Relaxed structures from a DFT study of the aqueous cleavage of the Si-Br bond of Si(SiH3)3-Br (a cluster model of silicon after a halogen's etch) by acid hydrolysis with H3O⁺; 1 further explicit water

They can include metastable forms and fragments. Learned potentials proposed many of the starting structures.

The reactants' complex (1 Br, 14 H, 2 O and 4 Si atoms, charge +1, singlet), relaxed in B3LYP-D4 in a continuum of water:
21
pbc="F F F"
Si 1.263 -1.258 1.435
Si 1.107 -0.674 -0.833
Si 2.043 1.43 -1.281
Si -1.008 -0.933 -1.821
Br 2.447 -2.206 -1.921
O -2.147 -0.41 1.445
O -1.335 1.861 1.112
H 2.7 -1.431 1.772
H 0.691 -0.183 2.284
H 0.544 -2.532 1.688
H 1.234 2.474 -0.599
H 3.439 1.48 -0.775
H 2.04 1.682 -2.745
H -1.894 0.193 -1.431
H -1.617 -2.221 -1.404
H -0.834 -0.927 -3.296
H -2.169 -0.633 2.391
H -3.063 -0.496 1.128
H -1.715 0.81 1.27
H -1.316 2.056 0.156
H -0.411 1.917 1.424

The products' complex (1 Br, 14 H, 2 O and 4 Si atoms, charge +1, singlet), relaxed in B3LYP-D4 in a continuum of water:
21
pbc="F F F"
Si -2.623 1.008 0.102
Si -0.617 -0.221 0.117
Si 0.558 0.026 2.136
Si -0.968 -2.486 -0.415
Br 1.051 3.728 -0.539
O 2.893 -0.036 -1.217
O 0.437 0.462 -1.081
H -3.555 0.397 1.084
H -3.234 0.962 -1.252
H -2.367 2.423 0.474
H 0.796 1.463 2.426
H -0.267 -0.569 3.218
H 1.861 -0.682 2.06
H -1.856 -3.088 0.612
H 0.329 -3.211 -0.433
H -1.61 -2.603 -1.75
H 0.817 2.326 -0.821
H 3.054 -0.989 -1.066
H 3.341 0.452 -0.497
H 1.857 0.152 -1.159
H 0.104 0.487 -1.997

An intermediate (1 Br, 14 H, 2 O and 4 Si atoms, charge +1, singlet), relaxed in B3LYP-D4 in a continuum of water:
21
pbc="F F F"
Si 1.311 0.458 -1.631
Si -0.595 -0.096 -0.38
Si -0.904 0.821 1.756
Si -1.938 -1.888 -1.079
Br 0.934 -1.956 0.832
O -1.721 1.373 -1.273
O 3.123 -0.03 2.05
H 1.008 1.549 -2.596
H 1.775 -0.736 -2.379
H 2.383 0.914 -0.711
H 0.415 1.218 2.31
H -1.783 2.019 1.694
H -1.528 -0.192 2.641
H -2.467 -2.605 0.108
H -1.126 -2.823 -1.897
H -3.079 -1.396 -1.896
H -1.786 1.384 -2.246
H -2.626 1.53 -0.946
H 2.683 0.593 2.67
H 3.511 0.503 1.323
H 2.409 -0.64 1.651

The products' complex (1 Br, 14 H, 2 O and 4 Si atoms, charge +1, singlet), relaxed in B3LYP-D4 in a continuum of water:
21
pbc="F F F"
Si -2.295 -0.917 -0.189
Si -0.424 0.429 -0.658
Si -0.542 1.46 -2.768
Si 0.106 1.941 1.061
Br 0.079 -1.936 3.781
O 2.182 -1.457 1.25
O 0.984 -0.648 -0.739
H -3.485 -0.033 -0.093
H -2.489 -1.898 -1.287
H -2.095 -1.635 1.093
H 0.664 2.294 -2.998
H -0.648 0.425 -3.827
H -1.757 2.313 -2.774
H 0.34 1.215 2.333
H 1.314 2.721 0.693
H -1.06 2.849 1.203
H 2.642 -2.297 1.071
H 0.994 -1.713 2.676
H 2.875 -0.825 1.517
H 1.524 -1.013 0.132
H 1.09 -1.277 -1.476
